Computed values

crystal, symmetry, system, method, remark, result
Lu2HfZrN2O4, C2, -, r2SCAN+D3(BJ), -, volume 12.8 Å³ per atom
PbSn3Ba2O6, "P1, No. 1", -, DFT-r2SCAN, -, volume 21.2 Å³ per atom
RhRbCs2F6, "R-3, No. 148", -, DFT-r2SCAN, doubtful, volume 19.8 Å³ per atom
Ru2HfB2, "I4/mmm, No. 139", pressure: 12 GPa, r2SCAN-L, -, volume 11.6 Å³ per atom
Cu3KSSe, "P3m1, No. 156", -, DFT-r2SCAN, -, hole mass (harmonic mean over directions) 0.601 m_e
FeCeGe3, "I4mm, No. 107", +2% [001] uniaxial strain, DFT-r2SCAN, -, lowest optical phonon at the zone centre (negative if imaginary) 95.85 cm⁻¹
defect chalcopyrite Al2CdTe4, -, -, DFT-r2SCAN, -, volume 33.1 Å³ per atom
ordered RbMg0.5Hg0.5F3, "Fm-3m, No. 225", -, DFT-HSE06, -, calculated band gap 4.93 eV
Be2Si2Bi3Sb, "C2, No. 5", -, DFT (LDA), -, formation energy 0.25 eV per atom
NiRhCoAl, "Pmmm, No. 47", -, HISS, doubtful: it relaxed to a cell whose proportions differ from the given one's by over 8%, net magnetic moment 0.72 μB per atom
AgInSe, Cmcm, on the lattice of KInSe, DFT-PBEsol, -, density of states within about 0.2 eV of the Fermi level 0.181 states/eV per atom
AlB3N4, "Pm, No. 6", -0.5% [001] uniaxial strain, GFN1-xTB (tight binding), -, volume 8.0 Å³ per atom
Li2KF3, "I4/mmm, No. 139", -, DFT-r2SCAN, -, volume 11.3 Å³ per atom
TlLaOSe2, "Aem2, No. 39", -, DFT-PBEsol, without LO-TO splitting, highest zone-center phonon frequency 432 cm⁻¹
Zn2AsI, "I-42d, No. 122", -, DFT-r2SCAN, -, mean electronic relative permittivity 6.972; long-wavelength refractive index (mean over directions) 2.640
Mn2SrH6, "P6/mmm, No. 191", -, DFT-r2SCAN, -, lowest optical phonon at the zone centre (negative if imaginary) 119.9 cm⁻¹